{"formula": "BaSr2CaPt", "sg": "P4/mmm", "xc": "DFT (r2SCAN)", "bare Drude plasma energy [eV]": 2.61, "unscreened plasma energy (minimum over polarisation directions) [eV]": 2.46, "lowest volume plasmon energy Ep [eV]": 7.16, "negative of the ratio of the real to the imaginary part of the permittivity at 633 nm": 0.30, "solar absorptance of an opaque sample [%]": 46, "visible light transmittance of a 10 nm film [%]": 43}
{"formula": "Cu3 Hf2 In2 Ni1", "sg": "P3m1", "xc": "DFT (r2SCAN)", "bare Drude plasma energy [eV]": 3.31, "unscreened plasma energy (minimum over polarisation directions) [eV]": 2.39, "lowest volume plasmon energy Ep [eV]": 13.60, "solar absorptance of an opaque sample [%]": 49, "visible light transmittance of a 10 nm film [%]": 21, "spectral width of the hyperbolic regime [eV]": 0.00}
{"formula": "Ni3 Sn1", "sg": "Pmmn", "xc": "DFT (r2SCAN)", "bare Drude plasma energy [eV]": 4.56, "unscreened plasma energy (minimum over polarisation directions) [eV]": 4.11, "lowest volume plasmon energy Ep [eV]": 15.65, "negative of the ratio of the real to the imaginary part of the permittivity at 633 nm": 0.44, "solar absorptance of an opaque sample [%]": 39, "visible light transmittance of a 10 nm film [%]": 33}
{"formula": "Ba1 Mg4 Pd1", "sg": "Pmma", "xc": "DFT (r2SCAN)", "bare Drude plasma energy [eV]": 4.08, "unscreened plasma energy (minimum over polarisation directions) [eV]": 2.95, "lowest volume plasmon energy Ep [eV]": 8.96, "negative of the ratio of the real to the imaginary part of the permittivity at 633 nm": 0.76, "solar absorptance of an opaque sample [%]": 30, "visible light transmittance of a 10 nm film [%]": 34}
{"formula": "ordered Ba0.5Sr0.5Pd", "sg": "Amm2", "xc": "DFT (r2SCAN)", "bare Drude plasma energy [eV]": 1.59, "unscreened plasma energy (minimum over polarisation directions) [eV]": 1.16, "lowest volume plasmon energy Ep [eV]": 6.09, "solar absorptance of an opaque sample [%]": 52, "visible light transmittance of a 10 nm film [%]": 38, "spectral width of the hyperbolic regime [eV]": 0.00}
{"formula": "Au1 Pd4 Se8", "sg": "F-43m", "xc": "DFT (r2SCAN)", "bare Drude plasma energy [eV]": 2.28, "lowest volume plasmon energy Ep [eV]": 18.25, "solar absorptance of an opaque sample [%]": 49, "visible light transmittance of a 10 nm film [%]": 24, "mean interband ε″ (800–2500 nm)": 18}
{"formula": "Bi3 Sn1", "sg": "R-3m", "xc": "r2SCAN+rVV10", "bare Drude plasma energy [eV]": 4.59, "unscreened plasma energy (minimum over polarisation directions) [eV]": 4.28, "lowest volume plasmon energy Ep [eV]": 13.89, "negative of the ratio of the real to the imaginary part of the permittivity at 633 nm": 1.0, "solar absorptance of an opaque sample [%]": 21, "visible light transmittance of a 10 nm film [%]": 13}
{"formula": "Mn2N", "sg": "C2/m", "xc": "DFT (r2SCAN)", "bare Drude plasma energy [eV]": 2.22, "unscreened plasma energy (minimum over polarisation directions) [eV]": 1.84, "lowest volume plasmon energy Ep [eV]": 11.56, "solar absorptance of an opaque sample [%]": 52, "visible light transmittance of a 10 nm film [%]": 27, "spectral width of the hyperbolic regime [eV]": 0.00}
{"formula": "Cu1 Dy1 Si1", "sg": "P6_3/mmc", "xc": "DFT (r2SCAN)", "bare Drude plasma energy [eV]": 2.94, "unscreened plasma energy (minimum over polarisation directions) [eV]": 2.09, "lowest volume plasmon energy Ep [eV]": 15.29, "negative of the ratio of the real to the imaginary part of the permittivity at 633 nm": 0.58, "solar absorptance of an opaque sample [%]": 46, "visible light transmittance of a 10 nm film [%]": 43}
{"formula": "Cu6 I1 O8 Tl1", "sg": "Fm-3m", "xc": "DFT (r2SCAN)", "bare Drude plasma energy [eV]": 1.65, "solar absorptance of an opaque sample [%]": 70, "visible light transmittance of a 10 nm film [%]": 47, "mean interband ε″ (800–2500 nm)": 6.9}
{"formula": "Ge3 Ni2 Y1", "sg": "I4/mmm", "xc": "DFT (r2SCAN)", "bare Drude plasma energy [eV]": 4.31, "unscreened plasma energy (minimum over polarisation directions) [eV]": 3.61, "lowest volume plasmon energy Ep [eV]": 16.58, "negative of the ratio of the real to the imaginary part of the permittivity at 633 nm": 0.09, "solar absorptance of an opaque sample [%]": 43, "visible light transmittance of a 10 nm film [%]": 32}
{"formula": "B2 Rh1 Ta2", "sg": "P4/mbm", "xc": "DFT (r2SCAN)", "bare Drude plasma energy [eV]": 3.43, "unscreened plasma energy (minimum over polarisation directions) [eV]": 3.17, "solar absorptance of an opaque sample [%]": 47, "visible light transmittance of a 10 nm film [%]": 21, "spectral width of the hyperbolic regime [eV]": 0.00, "mean interband ε″ (800–2500 nm)": 32}
{"formula": "In1 Mg1", "sg": "R-3m", "xc": "DFT (r2SCAN)", "bare Drude plasma energy [eV]": 8.63, "unscreened plasma energy (minimum over polarisation directions) [eV]": 7.37, "lowest volume plasmon energy Ep [eV]": 11.39, "negative of the ratio of the real to the imaginary part of the permittivity at 633 nm": 0.48, "solar absorptance of an opaque sample [%]": 18, "visible light transmittance of a 10 nm film [%]": 12}
{"formula": "Ca1 Hf2 Pd9", "sg": "P4/mmm", "xc": "DFT (r2SCAN)", "bare Drude plasma energy [eV]": 3.53, "lowest volume plasmon energy Ep [eV]": 9.56, "solar absorptance of an opaque sample [%]": 48, "visible light transmittance of a 10 nm film [%]": 11, "spectral width of the hyperbolic regime [eV]": 0.00, "mean interband ε″ (800–2500 nm)": 13}
{"formula": "CrTiN2", "sg": "R-3m", "xc": "DFT (r2SCAN)", "bare Drude plasma energy [eV]": 4.52, "unscreened plasma energy (minimum over polarisation directions) [eV]": 3.70, "lowest volume plasmon energy Ep [eV]": 12.15, "solar absorptance of an opaque sample [%]": 53, "visible light transmittance of a 10 nm film [%]": 49, "spectral width of the hyperbolic regime [eV]": 0.19}
{"formula": "Ga3 Ge1 Pt1 Rh1 Sc3", "sg": "P-6", "xc": "DFT (r2SCAN)", "bare Drude plasma energy [eV]": 3.48, "unscreened plasma energy (minimum over polarisation directions) [eV]": 2.73, "lowest volume plasmon energy Ep [eV]": 15.00, "solar absorptance of an opaque sample [%]": 47, "visible light transmittance of a 10 nm film [%]": 22, "spectral width of the hyperbolic regime [eV]": 0.00}